Calculated properties

formula; space group; functional; calculated band gap [eV]; expt.
P₃N₃Br₃F₃; Cmc2₁, #36; HSE06 hybrid DFT; 5.94; -
NiCu₂Ba₂F₁₂; P1̄, #2; HSE06 hybrid DFT; 1.44; -
MgSiO3; Pna21; HSE06 hybrid DFT; 6.76; MgSiO3 (enstatite, Pbca): band gap = 8.8 eV (300 K, normal-incidence specular reflectance)
NbAuS₂; P6₃/mmc, #194; HSE06 hybrid DFT; 0.23; -
UPaCaS₆; P3̄1c, #163; HSE06 hybrid DFT; 2.32; -
TiTl₂Br₅Cl; I4mm, #107; HSE06 hybrid DFT; 2.45; -
K2NaLiTe2; Ibam; HSE06 hybrid DFT; 3.09; -
La₂Se₃; P2₁/m, #11; HSE06 hybrid DFT; 1.40; La2Se3 (I-43d): band gap = 2.3 eV
InTlK₂Te₄; I4̄2m, #121; r²SCAN+rVV10; 0.64; -
Li3N; P6/mmm; HSE06 hybrid DFT; 2.00; band gap = 2.2 eV (300 K)
SnTe₂; P2₁/m, #11; r²SCAN+rVV10; 0.00; -
UBr₂F; R3m, #160; HSE06 hybrid DFT; 2.25; -
okayamalite (Ca₂SiB₂O₇); -; GW (G₀W₀@r²SCAN); 9.08; -
LiTl2CrCl6; P-3m1; HSE06 hybrid DFT; 3.86; -
LaAsS; Pnma, #62; HSE06 hybrid DFT; 0.63; -
PtBi₂SrO₆; R3, #146; HSE06 hybrid DFT; 2.60; -